Simulation summary

crystal & symmetry & system & functional & remark & result \\
\hline
MgSiP2 & Pna2_1 & Mg-site Mn (Mn_Mg), growth conditions most conducive to defect formation & r2SCAN with HSE06 band edges & further charges may be stable & defect formation energy of the +2 charge state for EF at the valence band edge 0.75 eV; defect formation energy of the 0 charge state for EF at the valence band edge 0.19 eV \\
HfV2O7 & Pa-3 & Hf-site Nb (Nb_Hf), growth conditions most conducive to defect formation & r2SCAN with HSE06 band edges & further charges may be stable & defect formation energy of the +1 charge state for EF at the valence band edge -2.99 eV; defect formation energy of the 0 charge state for EF at the valence band edge 0.42 eV \\
BaZrO3 & I4/mcm & Ba on the Zr site (Ba_Zr), growth conditions most conducive to defect formation & r2SCAN with HSE06 band edges & - & defect formation energy of the +1 charge state for EF at the valence band edge 4.47 eV; defect formation energy of the 0 charge state for EF at the valence band edge 4.35 eV; defect formation energy of the -2 charge state for EF at the valence band edge 7.25 eV \\
Ba2LaTaO6 & C2/m & Ta-site W (W_Ta), growth conditions most conducive to defect formation & r2SCAN with HSE06 band edges & further charges may be stable & defect formation energy of the +1 charge state for EF at the valence band edge -3.39 eV; defect formation energy of the 0 charge state for EF at the valence band edge 0.65 eV; defect formation energy of the -1 charge state for EF at the valence band edge 5.11 eV; defect formation energy of the -2 charge state for EF at the valence band edge 9.84 eV; defect formation energy of the -3 charge state for EF at the valence band edge 15.93 eV \\
cubic SrTiO3 & - & O-site Cl (Cl_O), growth conditions most conducive to defect formation & r2SCAN with HSE06 band edges & further charges may be stable; The perfect crystal gains by a distortion that a defect or a carrier set off in another calculation, so it is probably unstable at 0 K, and these numbers are for the undistorted form & defect formation energy of the +1 charge state for EF at the valence band edge -0.81 eV \\
Te3SeO8 & P-1 & O-site S (S_O), Wyckoff position 2i (0.32, 0.36, 0.07), at the chemical potential limit that most favours the defect & r2SCAN+rVV10 with HSE06 band edges & further charges may be stable & defect formation energy of the +3 charge state for EF at the valence band edge -0.19 eV \\
Ba2ZnSi2O7 & C2/c & La on Ba's site, in the growth that favours it most & r2SCAN with HSE06 band edges & further charges may be stable & defect formation energy of the +1 charge state for EF at the valence band edge -2.96 eV \\
Sr2CaMoO6 & P21/c & Co on Mo's site, in the growth that favours it most & r2SCAN with HSE06 band edges & - & defect formation energy of the +1 charge state for EF at the valence band edge 1.32 eV \\
cubic Ca2Ge & - & vacancy on the Ca sublattice (V_Ca), growth conditions most conducive to defect formation & r2SCAN with HSE06 band edges & further charges may be stable & defect formation energy of the +4 charge state for EF at the valence band edge 2.50 eV; defect formation energy of the +3 charge state for EF at the valence band edge 1.81 eV \\
MgSeO4 & Cmcm & Mg-site Cu (Cu_Mg), Δμ from equilibrium with the host's decomposition products & r2SCAN with HSE06 band edges & - & defect formation energy of the +1 charge state for EF at the valence band edge -0.69 eV; defect formation energy of the 0 charge state for EF at the valence band edge 0.39 eV \\
K4Nb8SiO18(PO4)4 & P-4m2 & W on Nb's site, site 4j at 0.31 0 0.3, in the growth that favours it most & r2SCAN with HSE06 band edges & further charges may be stable; By its imaginary polar vibration the perfect crystal would distort at 0 K, and these numbers are for the undistorted form & defect formation energy of the +1 charge state for EF at the valence band edge -2.84 eV \\
La3BO3N2 & Pnma & N-site S (S_N), 4c position, (x, y, z) = (0.23, 0.25, 0.53), growth chemical potentials minimizing the defect's E_form & r2SCAN with HSE06 band edges & further charges may be stable & defect formation energy of the +1 charge state for EF at the valence band edge 0.55 eV \\